formula, space group, system, functional, remark, result
TiSnSe4, -, "sheet, +1.6% biaxial strain in its plane", PW91, -, strain-induced change in total energy 4.334 meV per atom; mean normal membrane stress (tension positive) 1.050 N/m
orthorhombic O4 Si1 Sn1, Cmmm, (010) plane strained biaxially by +1.5%, PW91, -, strain-induced change in total energy 9.221 meV per atom; average in-plane stress (σ_xx + σ_yy)/2 (tensile > 0) 9.093 GPa
trigonal Ge5 Si1 Sn2, P3m1, "(0001)-plane biaxial strain: -2.4%, cell clamped out of plane", SevenNet-l3i5 (machine-learned potential), -, strain-induced change in total energy 11.72 meV per atom; average in-plane stress (σ_xx + σ_yy)/2 (tensile > 0) -3.191 GPa
rhombohedral As2 Sn2 Sr1, R-3m, "(0001)-plane biaxial strain: +1.6%, cell clamped out of plane", revPBE+D3(BJ), -, strain-induced change in total energy 5.548 meV per atom; average in-plane stress (σ_xx + σ_yy)/2 (tensile > 0) 1.996 GPa
Ga2AlP3, P3m1, +2.4% biaxial strain in the (0001) plane, MACE-MPA-0+D3(BJ) (machine-learned potential), -, strain-induced change in total energy 13.12 meV per atom; average in-plane stress (σ_xx + σ_yy)/2 (tensile > 0) 4.220 GPa
tetragonal Ba2 O6 Ti1 Zr1, P4mm, (110) plane strained biaxially by -2%, PET-OMAD-S (machine-learned potential), -, strain-induced change in total energy 10.15 meV per atom; average in-plane stress (σ_xx + σ_yy)/2 (tensile > 0) -6.201 GPa
rhombohedral As1 In4 P3, R-3m, (10-10) plane strained biaxially by -1.6%, MACE-MPA-0 (machine-learned potential), -, strain-induced change in total energy 4.189 meV per atom; average in-plane stress (σ_xx + σ_yy)/2 (tensile > 0) -1.978 GPa
monoclinic S1 Se3 Sn6 Te2, C2/m, (001) plane strained biaxially by -2.4%, r2SCAN, -, strain-induced change in total energy 9.335 meV per atom; average in-plane stress (σ_xx + σ_yy)/2 (tensile > 0) -2.181 GPa
rhombohedral As2 In4 P1 Sb1, R3m, (0001) plane strained biaxially by +3%, SevenNet-l3i5 (machine-learned potential), -, strain-induced change in total energy 14.15 meV per atom; average in-plane stress (σ_xx + σ_yy)/2 (tensile > 0) 2.391 GPa
MoWN2, P-6m2, +2.4% biaxial strain in the (10-10) plane, PET-MAD-S 1.6 (machine-learned potential), -, strain-induced change in total energy 19.52 meV per atom; average in-plane stress (σ_xx + σ_yy)/2 (tensile > 0) 12.97 GPa
tetragonal O6 Re1 W1, P4/mmm, (001) plane strained biaxially by -1.2%, SevenNet-0 (machine-learned potential), -, strain-induced change in total energy 8.411 meV per atom; average in-plane stress (σ_xx + σ_yy)/2 (tensile > 0) -8.284 GPa
monoclinic Au1 In1 S3, C2/c, (100) plane strained biaxially by -1.2%, PET-OMAD-S (machine-learned potential), -, strain-induced change in total energy 1.240 meV per atom; average in-plane stress (σ_xx + σ_yy)/2 (tensile > 0) -0.773 GPa
CaIn2, P63/mmc, -2.4% biaxial strain in the (0001) plane, MACE-MPA-0 (machine-learned potential), -, strain-induced change in total energy 9.507 meV per atom; average in-plane stress (σ_xx + σ_yy)/2 (tensile > 0) -2.487 GPa
zincblende aluminium antimonide, -, "(111)-plane biaxial strain: +3%, cell clamped out of plane", PET-MAD-S 1.6+D3(BJ) (machine-learned potential), -, strain-induced change in total energy 20.73 meV per atom; average in-plane stress (σ_xx + σ_yy)/2 (tensile > 0) 3.528 GPa
rhombohedral Ga2 In3 P5, R3m, (0001) plane strained biaxially by -4.5%, SevenNet-0 (machine-learned potential), -, strain-induced change in total energy 34.97 meV per atom; average in-plane stress (σ_xx + σ_yy)/2 (tensile > 0) -5.354 GPa
K2NaAlF6, Fm-3m, +3% biaxial strain in the (110) plane, PBE+D3, -, strain-induced change in total energy 5.610 meV per atom; average in-plane stress (σ_xx + σ_yy)/2 (tensile > 0) 2.377 GPa
TlAlSSe, R3m, +0.75% biaxial strain in the (0001) plane, PET-OMat-S (machine-learned potential), -, strain-induced change in total energy 0.720 meV per atom; average in-plane stress (σ_xx + σ_yy)/2 (tensile > 0) 0.687 GPa
rhombohedral Al2 C3 Hf5, R-3m, (0001) plane strained biaxially by -1.2%, SevenNet-0 (machine-learned potential), -, strain-induced change in total energy 3.076 meV per atom; average in-plane stress (σ_xx + σ_yy)/2 (tensile > 0) -2.584 GPa
trigonal Mg3 Se1 Te2, P3m1, (0001) plane strained biaxially by -1%, r²SCAN+D4, -, strain-induced change in total energy 1.528 meV per atom; average in-plane stress (σ_xx + σ_yy)/2 (tensile > 0) -0.775 GPa
tetragonal K1 La1 O6 Sn2, P4/mmm, (001) plane strained biaxially by +2.4%, r2SCAN, doubtful, strain-induced change in total energy 14.45 meV per atom
monoclinic Co2 In5 Zr4, P2/m, (001) plane strained biaxially by -1.5%, PET-OMAD-S (machine-learned potential), -, strain-induced change in total energy 4.615 meV per atom; average in-plane stress (σ_xx + σ_yy)/2 (tensile > 0) -2.532 GPa
KSbN2O8, R-3, +3% biaxial strain in the (0001) plane, PET-OMat-S (machine-learned potential), -, strain-induced change in total energy 7.748 meV per atom; average in-plane stress (σ_xx + σ_yy)/2 (tensile > 0) 3.194 GPa
rorisite (CaFCl), -, "(100)-plane biaxial strain: +3.6%, cell clamped out of plane", AM05, -, strain-induced change in total energy 15.24 meV per atom; average in-plane stress (σ_xx + σ_yy)/2 (tensile > 0) 3.513 GPa
Cr3Si-type Nb3Sb, -, uniaxial strain ε = -0.8% along [001], PET-OMat-S (machine-learned potential), -, strain-induced change in total energy 0.614 meV per atom; uniaxial normal stress (compression negative) -1.210 GPa